Computed values

formula	symmetry	theory	result
SnCoCd2	P63/mmc, hexagonal	PBEsol+DMFT	maximum PM-phase persistent d-shell moment 0.158 Bohr magnetons; maximum equal-time d-shell moment 1.338 Bohr magnetons; QP mass enhancement 1.355
SnMo4PN2	P-6m2, hexagonal	r2SCAN meta-GGA	electronic density of states near the Fermi level (within about 0.2 eV) 0.390 states/eV per atom